{"compound": "α-SnSe", "method": "r2SCAN + SOC", "remark": "The undoped crystal's own electrons and holes change the coefficient by 10 μV/K or more up to 10¹⁸ per cm³ at 900 K, and the second set's often at heavier doping and lower temperature too. Those values hang on the gap, and on giving electrons and holes the same relaxation time. r2SCAN usually makes a gap too narrow. HSE06 gives these bands a gap of 1.01 eV", "intrinsic electron or hole concentration at 600 K [cm⁻³]": 1.1e+16, "intrinsic electron or hole concentration at 900 K [cm⁻³]": 4.1e+17}